DFT results

HSE06 + SOC gives electrons in rock-salt CaO (Fm-3m) a thermoelectric power at 300 K and a carrier density of 1e+18 cm⁻³ of -526 μV K⁻¹, a thermoelectric power at 300 K and a carrier density of 1e+19 cm⁻³ of -329 μV K⁻¹, a thermoelectric power at 300 K and a carrier density of 1e+20 cm⁻³ of -148 μV K⁻¹ and a thermoelectric power at 300 K and a carrier density of 1e+21 cm⁻³ of -39 μV K⁻¹.